First-principles data

Calculations on lithium iodide in P63/mmc with RS-DDH yield a calculated band gap of 5.95 eV. Measurements on LiI (Fm-3m) find a band gap of 5.9 eV.

With DFT-HSE06, we obtain for Hf3V2C3N2 in I4/mmm (on the lattice of Hf3Nb2C3N2) a calculated band gap of 0.00 eV.